With HSE06 on r2SCAN geometries, we obtain for a Zn atom (neighbours O at 1.86, 1.90 and 2.00 Å; nearest metal Ga at 3.03 Å; 2.63 Å from the defect) at interstitial H (charge +1; as a hydroxyl; nearest metals Zn at 2.4 Å, Zn at 2.6 Å, In at 2.7 Å, Ga at 3.0 Å and In at 3.0 Å) in melt-quenched amorphous InGaZnO4 (quench rate 270 K/ps) (remark: such values missed their lab check; a learned potential made the glass; includes a lasting rearrangement of the glass) a C_Q (e²qQ/h) of ⁶⁷Zn of 48.1 MHz and a quadrupole asymmetry parameter η of 0.62.
Calculations on Y-site La in trigonal YOF (growth conditions chosen to minimise the dopant's formation energy, chemical potentials of 0 eV (La) and -0.19 eV (Y) referenced to the elements) with r2SCAN with HSE06 band edges (remark: an unsure finite-size correction; not checked against measurements) yield a formation energy in the +3 charge state with the Fermi level at the valence band maximum of -0.78 eV.